Al2O3-capped fcc Ir(111) with a thin, melt-quenched cap, layer loading 49 atoms per square nanometre, mean of 2 model structures, 102 Å² cell in plane by r2SCAN (remark: a learned potential made the layer) -> mean Ir-Al bond length between added atoms and substrate 2.84 Å, mean Ir-O bond length between added atoms and substrate 2.14 Å